Simulation summary

With diffusion Monte Carlo on cohesion (with LDA's fixed nodes), we obtain for rhombohedral Na2B6Se3 (space group R-3c) a DMC cohesive energy of 4.57 eV per atom.
Calculations on orthorhombic Sr2MgP2 (space group Cmc2_1) with diffusion Monte Carlo on cohesion (with LDA's fixed nodes) yield a DMC cohesive energy of 3.51 eV per atom.
With diffusion Monte Carlo on cohesion (with LDA's fixed nodes), we obtain for chalcopyrite magnesium silicon arsenide (space group I-42d) a DMC cohesive energy of 3.42 eV per atom.
Calculations on cubic Cs2SiH6 (space group Fm-3m) with diffusion Monte Carlo on cohesion (with LDA's fixed nodes) yield a DMC cohesive energy of 2.57 eV per atom.
Calculations on scandium aluminate perovskite (space group Pnma) with diffusion Monte Carlo on cohesion (with LDA's fixed nodes) yield a DMC cohesive energy of 6.82 eV per atom.
With diffusion Monte Carlo on cohesion (with LDA's fixed nodes), we obtain for triclinic barium hexafluoroantimonate (space group P-1) a DMC cohesive energy of 4.06 eV per atom.
Calculations on orthorhombic Rb2KZrSeClF4 (space group Imm2) with diffusion Monte Carlo on cohesion (with LDA's fixed nodes) yield a DMC cohesive energy of 4.54 eV per atom.
With diffusion Monte Carlo on cohesion (with LDA's fixed nodes), we obtain for calcium ferrite-type CaAl2O4 a DMC cohesive energy of 6.20 eV per atom.
Calculations on hexagonal ScHSe (space group P-6m2) with diffusion Monte Carlo on cohesion (with LDA's fixed nodes) yield a DMC cohesive energy of 4.34 eV per atom.
Calculations on orthorhombic ScClF6 (space group Cmcm) with diffusion Monte Carlo on cohesion (with LDA's fixed nodes) yield a DMC cohesive energy of 3.66 eV per atom.
With diffusion Monte Carlo on cohesion (with LDA's fixed nodes), we obtain for B3 magnesium telluride a DMC cohesive energy of 3.10 eV per atom. In the lab, MgTe (phase not stated) shows a cohesive energy of 571 kJ/mol (heats of formation).
Calculations on orthorhombic Cs4(CN)Br3 (space group Aem2) with diffusion Monte Carlo on cohesion (with LDA's fixed nodes) yield a DMC cohesive energy of 3.69 eV per atom.
With diffusion Monte Carlo on cohesion (with LDA's fixed nodes), we obtain for tetragonal ordered Ba0.5Ca0.5Cl2F8 (space group I-4) a DMC cohesive energy of 2.38 eV per atom.
With diffusion Monte Carlo on cohesion (with LDA's fixed nodes), we obtain for cubic cesium hexafluorosilicate (space group Fm-3m) a DMC cohesive energy of 4.72 eV per atom.
Calculations on BaAl2I8 (space group P-4n2) with diffusion Monte Carlo on cohesion (with LDA's fixed nodes) yield a DMC cohesive energy of 2.95 eV per atom.
With diffusion Monte Carlo on cohesion (with LDA's fixed nodes), we obtain for MgSO4 (space group Cmcm) a DMC cohesive energy of 4.74 eV per atom. When MgSO4 (phase not stated) is measured, the cohesive energy is 4.6779 eV per atom (enthalpy of atomisation at 298 K).